Calculated properties

compound, space group, case, method, lattice parameter a [Å], cell parameter along the b axis [Å], cell parameter along the c axis [Å], crystallographic density D_x [g/cm3], avg. NN distance r_NN [Å], distance from iron to the closest atom in its first coordination shell [Å]
Co₃FeMnPd₃, "P2/m, monoclinic", +3% biaxial strain in the (010) plane, PBEsol, 5.384, 3.529, 5.408, 9.808, 2.571, 2.580